Simulation summary

With GGA-PBEsol, we obtain for N substituting for C (site 3 of 5) in SnSi4C5 (Cm) (1 in 15) a cell length a of 10.49 Å, a b of 3.148 Å, a c-axis lattice parameter of 7.771 Å, an average distance from the impurity site to the 2 nearest atoms of 1.829 Å and a volumetric strain based on volume per atom of -0.727 %.

Calculations on a Si_P center (next to 6 Nb) in orthorhombic Ta2Nb2AsP3 (Pmm2, orthorhombic) (dopant: Si, 16.7%) with r²SCAN yield a cell length a of 3.379 Å, a b of 3.365 Å, a c-axis lattice parameter of 11.51 Å, an average distance from the impurity site to the 6 nearest atoms of 2.568 Å and a volumetric strain based on volume per atom of 0.770 %.

Calculations on an As_Se center (site 2 of 2) in monoclinic SnSSe (C2, monoclinic) (1/8 substitution) with GGA-PBE yield a cell length a of 13.05 Å, a b of 7.622 Å, a c-axis lattice parameter of 7.679 Å, an average distance from the impurity site to the 3 nearest atoms of 2.722 Å and a volumetric strain based on volume per atom of 0.330 %.

Calculations on a B_C center in rhombohedral Hf3ZrCN3 (R3m, rhombohedral) (1/4 substitution) with GGA-PBEsol yield a cell length a of 3.221 Å, a c-axis lattice parameter of 31.52 Å, an average distance from the impurity site to the 6 nearest atoms of 2.289 Å and a volumetric strain based on volume per atom of 0.727 %.

Calculations on a S_Br center in tetragonal Sr2CuO2Br2 (I4/mmm, tetragonal) (1/10 substitution) with PBE+D3(BJ) yield a cell length a of 4.008 Å, a c-axis lattice parameter of 16.71 Å, an average distance from the impurity site to the 5 nearest atoms of 2.809 Å and a volumetric strain based on volume per atom of -1.473 %.

With GGA-PBEsol, we obtain for In2AlSbAs2 (P3m1) a cell length a of 4.303 Å, a c-axis lattice parameter of 10.63 Å, a density ρ of 5.147 g/cc, an average distance from each atom to its closest neighbor of 2.611 Å and an average bond length from In to its 4 closest atoms of 2.673 Å.

Calculations on tetragonal potassium tetrachloroplatinate(II) (P4/mmm, tetragonal) with GGA-PBE yield a cell length a of 7.115 Å and a c-axis lattice parameter of 4.265 Å. Experimentally, K2PtCl4 (P4/mmm) has a = 7.017, c = 4.133 Å.

With GGA-PBE, we obtain for orthorhombic CoAuSi2 (Pmn21, orthorhombic) a cell length a of 3.511 Å, a b of 5.483 Å, a c-axis lattice parameter of 5.945 Å, a density ρ of 9.056 g/cc, an average distance from each atom to its closest neighbor of 2.355 Å and a smallest interatomic separation of 2.323 Å.